RPBE gives Ni3Se8(10-10) surface in R-3 an adsorption energy of OH by RPBE of 1.03 eV, an adsorption energy of OOH by RPBE of 4.51 eV and an adsorption energy of OH less that of OOH by RPBE of -3.481 eV.